{"compound": "rearranged form of fluorinated monoclinic HfO2(-111), with F, then modified (O replaced by 2 F: 4.6 per nm²)", "system": "recoil ejection of HfF4 from the surface, kick along the outward normal to the group HfF4 as a whole with ligands that it shared with its neighbours, which has 2 Hf-F and 2 F-Hf bonds to the surface and whose Hf lies 1.26 Å below the highest atom, 1.31 nm² cell at 0 K, one trajectory after a recoil of 4.253 eV", "method": "r2SCAN molecular dynamics", "remark": "may be off, as the trajectory didn't conserve energy well", "peak restoring force on the HfF4 group [eV/Å]": 3.66, "distance risen by the HfF4 when the restoring force peaks [Å]": 0.39, "polar angle of the HfF4 flight direction upon escape from the surface [deg]": 52, "in-plane centre-of-mass kinetic energy of the HfF4 group as it comes free [eV]": 0.34, "rotation-vibration kinetic energy of the HfF4 fragment as it breaks free of the surface [eV]": 0.27, "slab kinetic energy as HfF4 clears the surface [eV]": 0.69}